With r2SCAN+rVV10, we obtain for the (10-14) CaSiTe<sub>3</sub> surface in R-3 a surface energy per unit area of 0.23 J/m².
With r2SCAN+rVV10, we obtain for the (010) Ag<sub>2</sub>SbTb<sub>5</sub> surface in Fmmm a surface energy per unit area of 1.17 J/m².
With r2SCAN, we obtain for the (110) BNb<sub>11</sub>Si<sub>11</sub>Ta surface in Imm2 a surface energy per unit area of 1.65 J/m².
With r2SCAN+rVV10, we obtain for the (111) Br<sub>5</sub>CsSn<sub>2</sub> surface in I4/mcm a surface energy per unit area of 0.25 J/m².